First-principles data

V4NbC4 (I4/m) | r²SCAN | theoretical band gap 0.00 eV
FeCu2Ga4 (I4/mmm), (100) in-plane biaxial strain of -1% | PBEsol | DOS near EF (about ±0.2 eV) 0.470 states/eV per atom | strain-induced change in total energy 2.266 meV per atom | average in-plane normal stress (+ tensile, − compressive) -2.651 GPa
MgCdGa4O8 (F-43m), in the MgCdIn4O8 lattice | r²SCAN | avg. NN distance rNN 2.136 Å | average Ga-site bond length (6 nearest neighbors) 2.124 Å
NaLi3Sn2O6 (P1) | MS0 (remark: doubtful: it includes the strain energy of another functional's geometry) | Na2SnO3–Li2SnO3 mixing energy (C2/c endmembers as reference) 21.55 meV per atom